Calculated properties

gas-phase protolysis Pt(CH3)2(cod) + (CH3)2NNH2 → Pt(CH3N(CH3)NH)(CH3)(cod) + CH4, cod: 1,5-cyclooctadiene by PBE0-D3(BJ)//ωB97X-D3(BJ) (remark: the same calculation in ωB97M-V missed its lab check on activation energies) → enthalpic barrier at 298 K from infinitely separated reactants along the singlet reaction path 125.1 kJ mol⁻¹
gas-phase ligand-exchange reaction BHBr2 + SiH4 → BH2Br + SiH3Br by ωB97M-V//ωB97X-D3(BJ) (remark: not checked against measurements) → enthalpic barrier at 298 K from infinitely separated reactants along the singlet reaction path 66.5 kJ mol⁻¹
gas-phase reaction Ta(NH2)2Cl3 + NH3 → Ta(NH2)3Cl2 + HCl by CCSD(T)//ωB97X-D3(BJ) (remark: the same calculation in ωB97M-V missed its lab check on activation energies; the saddle lies below the separated products; its basis overbinds saddles with such heavy atoms, so the barrier is probably too low) → enthalpic barrier at 298 K from infinitely separated reactants along the singlet reaction path 37.4 kJ mol⁻¹
the gas-phase oxidative addition RhCl(PF3) + HF → RhHClF(PF3) by CCSD(T)//ωB97X-D3(BJ) (remark: the same calculation in ωB97M-V missed its lab check on activation energies; its basis overbinds saddles with such heavy atoms, so the barrier is probably too low) → enthalpic barrier at 298 K from infinitely separated reactants along the singlet reaction path 10.3 kJ mol⁻¹
the gas-phase protolysis SiHCl2OCH3 + CH3OH → SiCl2(OCH3)2 + H2 by PBE0-D3(BJ)//ωB97X-D3(BJ) (remark: the same calculation in ωB97M-V missed its lab check on activation energies) → enthalpic barrier at 298 K from infinitely separated reactants along the singlet reaction path 107.1 kJ mol⁻¹
the gas-phase ligand exchange RhCl3 + GeH4 → RhHCl2 + GeH3Cl by CCSD(T)//ωB97X-D3(BJ) (remark: not checked against measurements; a ground state's spin is unsure; its basis overbinds saddles with such heavy atoms, so the barrier is probably too low) → 298 K activation enthalpy for the triplet channel measured from the separated-reactant asymptote -48.9 kJ mol⁻¹
gas-phase reaction Mo(MeCp)(CO)(NO) + Si(CH3)(OSiH3)3 → Mo(Si(OSiH3)3)(MeCp)(CH3)(CO)(NO), second reactant: a molecular model of a methyl; surface modeled: a low-k organosilicate by ωB97M-V//ωB97X-D3(BJ) (remark: not checked against measurements; part of the path wasn't followed, so the barrier may be higher) → enthalpic barrier at 298 K from infinitely separated reactants along the singlet reaction path -12.7 kJ mol⁻¹
gas-phase reaction MoCl3F + HF → MoCl2F2 + HCl by PBE0-D3(BJ)//ωB97X-D3(BJ) (remark: the same calculation in ωB97M-V missed its lab check on activation energies) → 298 K activation enthalpy for the triplet channel measured from the separated-reactant asymptote 39.8 kJ mol⁻¹
gas-phase reaction of Rh(CH2CHCH2)(CO)2 with HBr giving the oxidative-addition product RhH(CH2CHCH2)Br(CO)2 by CCSD(T)//ωB97X-D3(BJ) (remark: the same calculation in ωB97M-V missed its lab check on activation energies; its basis overbinds saddles with such heavy atoms, so the barrier is probably too low) → enthalpic barrier at 298 K from infinitely separated reactants along the singlet reaction path 36.6 kJ mol⁻¹
gas-phase reaction GaHF2 + H2 → GaH2F + HF by ωB97M-V//ωB97X-D3(BJ) (remark: this method missed its lab check on activation energies) → enthalpic barrier at 298 K from infinitely separated reactants along the singlet reaction path 102.2 kJ mol⁻¹
the gas-phase protolysis Sc(Me-amd)Cp2 + CH3OH → Sc(Me-amd)(CH3O)Cp + CpH, Me-amd: N,N'-dimethylacetamidinate by PW6B95-D3(BJ)//ωB97X-D3(BJ) (remark: the same calculation in ωB97M-V missed its lab check on activation energies) → enthalpic barrier at 298 K from infinitely separated reactants along the singlet reaction path 50.0 kJ mol⁻¹
gas-phase reaction AlFI2 + HI → AlI3 + HF by r²SCAN-D4//ωB97X-D3(BJ) (remark: the same calculation in ωB97M-V missed its lab check on activation energies; the saddle lies below the separated products) → enthalpic barrier at 298 K from infinitely separated reactants along the singlet reaction path -9.4 kJ mol⁻¹
the gas-phase protolysis Rh(Me-amd)(CO)2 + CH3SH → Rh(CH3S)(CO)2 + HMe-amd, HMe-amd: N,N'-dimethylacetamidine, Me-amd: N,N'-dimethylacetamidinate by ωB97M-V//ωB97X-D3(BJ) (remark: this method missed its lab check on activation energies; the saddle lies below the separated products) → enthalpic barrier at 298 K from infinitely separated reactants along the singlet reaction path 17.5 kJ mol⁻¹
gas-phase ligand-exchange reaction WBr5 + GeH4 → WHBr4 + GeH3Br by ωB97M-V//ωB97X-D3(BJ) (remark: not checked against measurements; strong spin-orbit coupling is left out) → enthalpy of activation at 298 K (doublet pathway, from separated reactants) 58.6 kJ mol⁻¹
gas-phase reaction Ti(CH3O)F3 + CH3OH → Ti(CH3O)2F2 + HF by ωB97M-V//ωB97X-D3(BJ) (remark: this method missed its lab check on activation energies; the saddle lies below the separated products) → enthalpic barrier at 298 K from infinitely separated reactants along the singlet reaction path 18.3 kJ mol⁻¹
gas-phase reaction In(CH3)F2 + HF → InF3 + CH4 by CCSD(T)//ωB97X-D3(BJ) (remark: the same calculation in ωB97M-V missed its lab check on activation energies; its basis overbinds saddles with such heavy atoms, so the barrier is probably too low) → enthalpic barrier at 298 K from infinitely separated reactants along the singlet reaction path 61.5 kJ mol⁻¹
gas-phase abstraction SiH(N(CH3)2)3 + H → SiH(N(CH2)(CH3))(N(CH3)2)2 + H2 by r²SCAN-D4//ωB97X-D3(BJ) (remark: the same calculation in ωB97M-V missed its lab check on activation energies) → enthalpy of activation at 298 K (doublet pathway, from separated reactants) -21.0 kJ mol⁻¹
gas-phase abstraction Cu(P(CH3)3)Cp + H → Cu(P(CH2)(CH3)2)Cp + H2 by PBE0-D3(BJ)//ωB97X-D3(BJ) (remark: the same calculation in ωB97M-V missed its lab check on activation energies) → enthalpy of activation at 298 K (doublet pathway, from separated reactants) 20.5 kJ mol⁻¹
reaction of MoOF4 with SiHCl3 to form MoO(SiCl3)F3 and HF in the gas phase by ωB97M-V//ωB97X-D3(BJ) (ωB97X-V for some structures) (remark: not checked against measurements) → enthalpic barrier at 298 K from infinitely separated reactants along the singlet reaction path 202.7 kJ mol⁻¹
gas-phase reaction Sn(CH3)(OH)3 + H2O → Sn(OH)4 + CH4 by r²SCAN-D4//ωB97X-D3(BJ) (remark: the same calculation in ωB97M-V missed its lab check on activation energies) → enthalpic barrier at 298 K from infinitely separated reactants along the singlet reaction path 102.4 kJ mol⁻¹
gas-phase ligand-exchange reaction CoCl2 + SiH2I2 → CoClI + SiH2ClI by CCSD(T)//ωB97X-D3(BJ) (remark: not checked against measurements; its basis overbinds saddles with such heavy atoms, so the barrier is probably too low) → enthalpy change from separated reactants to the quartet-path TS at 298 K 6.5 kJ mol⁻¹
the gas-phase ligand exchange GeH(CH2CH3)3 + Zn(C2H5)2 → Ge(CH2CH3)4 + ZnH(C2H5) by PBE0-D3(BJ)//ωB97X-D3(BJ) (remark: not checked against measurements) → enthalpic barrier at 298 K from infinitely separated reactants along the singlet reaction path 128.5 kJ mol⁻¹
gas-phase protolysis TiCpCl3 + HCl → TiCl4 + CpH by ωB97M-V//ωB97X-D3(BJ) (remark: this method missed its lab check on activation energies) → enthalpic barrier at 298 K from infinitely separated reactants along the singlet reaction path 154.7 kJ mol⁻¹
gas-phase ligand exchange Mo((CH3)3CN)2Cl2 + Si2H6 → MoH((CH3)3CN)2Cl + SiH3SiH2Cl by r²SCAN-D4//ωB97X-D3(BJ) (remark: not checked against measurements) → enthalpic barrier at 298 K from infinitely separated reactants along the singlet reaction path 80.9 kJ mol⁻¹
gas-phase ligand-exchange reaction ZnH(C2H5) + SiH4 → ZnH2 + SiH3CH2CH3 by ωB97M-V//ωB97X-D3(BJ) (remark: not checked against measurements) → enthalpic barrier at 298 K from infinitely separated reactants along the singlet reaction path 129.1 kJ mol⁻¹
the gas-phase ligand exchange SnHCl + SiH4 → SnH2 + SiH3Cl by ωB97M-V//ωB97X-D3(BJ) (remark: not checked against measurements) → enthalpic barrier at 298 K from infinitely separated reactants along the singlet reaction path 67.2 kJ mol⁻¹
the gas-phase protolysis SiF4 + (CH3)3CNH2 → SiF3NHC(CH3)3 + HF by ωB97M-V//ωB97X-D3(BJ) (remark: this method missed its lab check on activation energies) → enthalpic barrier at 298 K from infinitely separated reactants along the singlet reaction path 85.8 kJ mol⁻¹
gas-phase ligand-exchange reaction ReCl5 + Zn(C2H5)2 → Re(C2H5)Cl4 + Zn(C2H5)Cl by PW6B95-D3(BJ)//ωB97X-D3(BJ) (ωB97X-V for some structures) (remark: not checked against measurements; strong spin-orbit coupling is left out) → 298 K activation enthalpy for the triplet channel measured from the separated-reactant asymptote -24.3 kJ mol⁻¹
reaction of WBr5 with SiHCl3 to form W(SiCl3)Br4 and HBr in the gas phase by PBE0-D3(BJ)//ωB97X-D3(BJ) (remark: not checked against measurements; strong spin-orbit coupling is left out) → enthalpy of activation at 298 K (doublet pathway, from separated reactants) 102.3 kJ mol⁻¹
the gas-phase ligand exchange Mo((CH3)3CN)2(N(CH3)2)2 + SiH2Cl2 → MoH((CH3)3CN)2(N(CH3)2) + SiHCl2N(CH3)2 by PBE0-D3(BJ)//ωB97X-D3(BJ) (remark: not checked against measurements) → enthalpic barrier at 298 K from infinitely separated reactants along the singlet reaction path -15.7 kJ mol⁻¹
gas-phase reaction of W(CO)5 with H2S giving the oxidative-addition product WH(SH)(CO)5 by CCSD(T)//ωB97X-D3(BJ) (remark: the same calculation in ωB97M-V missed its lab check on activation energies; its basis overbinds saddles with such heavy atoms, so the barrier is probably too low) → enthalpic barrier at 298 K from infinitely separated reactants along the singlet reaction path -31.3 kJ mol⁻¹
gas-phase ligand-exchange reaction MoO2(CH3)Br + Al(CH3)3 → MoO2(CH3)2 + Al(CH3)2Br by ωB97M-V//ωB97X-D3(BJ) (remark: not checked against measurements; the saddle lies below the separated products; a lower saddle may exist) → enthalpic barrier at 298 K from infinitely separated reactants along the singlet reaction path -49.6 kJ mol⁻¹